Computed values

| compound | symmetry | functional | cell volume per atom [Å³ per atom] |
|---|---|---|---|
| Al₂Sn₂TiW | Cc, monoclinic | DFT (PBEsol) | 19.5 |